DFT results

Ba2Ag7In12 in P-6, #174
functional: DFT (r2SCAN)
volume per atom: 24.5 Å³/atom

scheelite-type NaLaMo2O8 in I-4
functional: DFT (r2SCAN)
volume per atom: 13.8 Å³/atom

Cs2BiInCl6 in P21/c, #14
functional: r²SCAN+rVV10
volume per atom: 34.7 Å³/atom

Pb2OICl in Cmme
functional: r²SCAN+rVV10
volume per atom: 26.9 Å³/atom